When the (10-12) surface of Ti8Al4CN3 [P-3m1] is calculated with r²SCAN, the work function φ is 3.7 eV.

We ran r2SCAN+rVV10 on the (110) surface of CaCuAl$_{4}$ [Cmcm] and found that its work function φ is 3.8 eV.